Calculated properties

formula; system; functional; remark; result
reaction C2H6* → 2 CH3* on Si-terminated MnP-type RhSi(011) (axes b < a < c); -; rev-vdW-DF2; not checked against measurements; ΔrE for separately adsorbed species -0.80 eV
TiN(100) (clean surface); "reaction toluidine → C7H8N* + H* (by C-H scission, with the H going to the surface's N; toluidine = p-toluidine), 1.16 nm² surface unit cell"; r2SCAN+rVV10; not checked against measurements; E(adsorbed products) − E(separated reactants) -0.47 eV
decomposition of surface-bound SiH₂Br₂ to surface-bound SiH₂Br and bromine adatom on Mo(110); -; r2SCAN+rVV10//rev-vdW-DF2; not checked against measurements; ΔrE for separately adsorbed species -1.19 eV
decomposition of surface-bound CH₃CH(CH₃)CHC(CH₃)CH₃ to surface-bound CH₃C(CH₃)CHC(CH₃)CH₃ and hydrogen adatom on Ru(101̄5); -; rev-vdW-DF2; not checked against measurements; ΔrE for separately adsorbed species -0.55 eV
otherwise clean Si(001)-(2×1) surface; "reaction Ge2H5* → GeH2* + GeH3* (decomposition of an adsorbed fragment; the group's GeH3 moves to a surface Si atom that is two bonds from its site, and its Ge atom bonds to a surface Si atom that is three or more bonds from its site) at the two atoms of one dimer (Si-Ge2H5 and Si-H), surface cell area 2.36 nm²"; RPBE//r2SCAN+rVV10; "not checked against measurements; other bonds change too; the surface rearranged as it relaxed"; energy of reaction -0.17 eV
β-Si₃N₄(0001) with 6.0 × 10¹⁴ cm⁻² OH and 6.0 × 10¹⁴ cm⁻² NH; reaction O-H* + MoO2(acac)2 → O-MoO(OH)(acac)2* (MoO2(acac)2 = bis(acetylacetonato)dioxomolybdenum), 1.50 nm² surface unit cell; ωB97M-V//r2SCAN+rVV10; "not checked against measurements; the slab has a lower form"; E(adsorbed products) − E(separated reactants) -0.58 eV
α-cristobalite SiO₂(101) with a surface NH₂ density of 4.9 nm⁻²; reaction NH2* + BuSH → SBu* + NH3 (BuSH = butanethiol), 1.63 nm² surface unit cell; r2SCAN+rVV10; "not checked against measurements; the gaseous product is hardly bound there; the slab has a lower form; the surface is metastable, as it has a lower form"; E(adsorbed products) − E(separated reactants) 0.04 eV
dissociation of H from adsorbed AlH₃(N(CH₃)₃), leaving AlH₂(N(CH₃)₃)* with H* also adsorbed, on the Al/Ni-terminated (110) facet of NiAl; -; rev-vdW-DF2; this method puts whole depositions too far uphill; ΔrE for separately adsorbed species -0.12 eV